First-principles data

H at an interstitial site in amorphous InGaZnO₄ formed by cooling at 3 K/ps, 168-atom sample no. 8, Fermi level at the conduction band minimum, against ½H2
functional: DD-PBE0
remark: a learned potential made the glass; not checked against measurements; includes a lasting rearrangement of the glass
most-stable-site formation energy (charge -1, OH plus two adjacent trapped electrons): 0.20 eV